Simulation summary

| crystal | space group | system | method | result |
|---|---|---|---|---|
| NbTi5O12 | C2/m, #12 | -0.8% isotropic strain within the (001) plane | DFT-PBEsol | longest O bond length in the first coordination shell 1.993 Å; strain perpendicular to the (001) plane 0.566 % |
| HfNbTi2O8 | Cmm2, #35 | - | DFT-PBEsol | longest O bond length in the first coordination shell 2.068 Å |
| CdZn5O6 | Cm, #8 | -1.2% isotropic strain within the (100) plane | DFT (LDA) | longest O bond length in the first coordination shell 2.135 Å; strain perpendicular to the (100) plane 1.171 % |
| ordered Mg0.25Zn0.75O | Cm, #8 | +4.5% isotropic strain within the (001) plane | DFT-PBE | longest O bond length in the first coordination shell 2.049 Å; strain perpendicular to the (001) plane -5.044 % |
| CrMnO4 | Cmmm, #65 | P = 10 GPa | DFT-PBEsol | longest O bond length in the first coordination shell 1.859 Å; volume change -3.610 % |
| BaSrCuO3 | Imm2, #44 | -2% isotropic strain within the (001) plane | DFT-PBE | longest O bond length in the first coordination shell 2.010 Å; strain perpendicular to the (001) plane 1.557 % |
| MoO3 | Cmcm, #63 | P = 2 GPa | rev-vdW-DF2 | longest O bond length in the first coordination shell 1.941 Å; volume change -4.978 % |
| ordered Ta1.5Nb0.5O5 | Pm, #6 | -1.2% isotropic strain within the (001) plane | DFT-PBEsol | longest O bond length in the first coordination shell 2.213 Å; strain perpendicular to the (001) plane 1.466 % |